Formula  Symmetry  System  Functional  Remark  Result
Pca2_1 ZrO2 (011) slab in vacuum (8 cation layers)  -  polar c axis, coverage of 3 NH3 per 38 Å² on each face  r2SCAN on r2SCAN+rVV10 geometries  not checked against measurements; includes the effect of the field from its faces' net charge; it may have no barrier to the lower form; rough, as the bare film leaves this phase; only metastable  energy change from the bare film (per NH3 taken up, negative if favorable) -0.623 eV
Nb2N  P-31m  silver-for-niobium substitution (Ag_{Nb})  RPBE on r2SCAN geometries  not checked against measurements  solution energy (against bulk Ag and bulk Nb) 3.18 eV
IrH(CO)3 adsorbed on Ir(111)  -  -  rev-vdW-DF2  -  shortest bond from adsorbate Ir to surface Ir 2.63 Å; shortest bond from adsorbate C to surface Ir 1.96 Å; shortest bond from adsorbate H to surface Ir 1.69 Å; longest Ir-C bond length within the adsorbate 2.17 Å; longest C-O bond length within the adsorbate 1.18 Å; Ir-H bond length within the adsorbate 1.88 Å
amorphous InGaZnO4 of low density (5.24 g/cm³)  -  O atom (neighbours Zn at 1.84 Å (which has 3 O), Ga at 1.86 Å (4 O), Zn at 1.90 Å (4 O); 3.05 Å from the defect) at an O vacancy (charge +2; the missing O was bonded to 2 Ga and 1 Zn; nearest metals Zn at 2.8 Å, Ga at 3.0 Å, Ga at 3.1 Å, Ga at 3.1 Å and Zn at 3.1 Å)  DFT-r2SCAN  not checked against measurements; a learned potential made the glass; includes a lasting rearrangement of the glass; without the cell's charged background, about 0.2 eV higher per unit of positive charge; with the core hole its sign may differ  initial-state O 1s binding-energy shift (relative to its element's mean in the defect-free film) 0.49 eV; initial-state O 1s binding-energy shift (relative to the same atom without the defect) 0.51 eV
BAs  F-43m  slip by 1/2[1-10] on (111), in the shuffle set, with 2×10²⁰ free electrons per cm³  DFT-r2SCAN  -  slip vector length 3.383 Å
Xe + Re system (two neutral atoms in free space)  -  lowest-energy electronic solution found, vs. two non-interacting atoms  scalar-relativistic LDA  not checked against measurements  interaction energy (0.9 Å apart) 501.8 eV; interaction energy (1 Å apart) 320.6 eV; interaction energy (1.1 Å apart) 208.2 eV
gaseous MgCl  -  name: magnesium monochloride  binary-encounter-Bethe (BEB) theory on Hartree-Fock orbitals with an ωB97M-V threshold  not checked against measurements  electron-impact ionization rate coefficient (Maxwellian electrons, kT = 2 eV) 6.8e-16 m³/s; electron-impact ionization rate coefficient (Maxwellian electrons, kT = 3 eV) 3.7e-15 m³/s; electron-impact ionization rate coefficient (Maxwellian electrons, kT = 5 eV) 1.7e-14 m³/s; electron-impact ionization rate coefficient (Maxwellian electrons, kT = 10 eV) 6.7e-14 m³/s
borophosphosilicate glass with a 3:2:14 molar ratio of boron to phosphorus to silicon (model composition Si28B6P4O75)  -  reaction Si-O + H2O → Si-OH + H-O of one molecule with one Si-O bond, one typical bond, r = 1.61 Å, θ(Si–O–Si) = 144°, nearest neighbors of attacked Si: 4 O, of leaving O: 2 Si  rev-vdW-DF2 on r2SCAN+rVV10 geometries  barely checked against measurements; the glass is a bond-switching model; other bonds change too; probably about 0.2 eV too low, to judge by coupled cluster on molecules; includes the molecule's move from another atom, where it may react more easily  activation barrier (from the molecule's lowest state beside the bond) 1.94 eV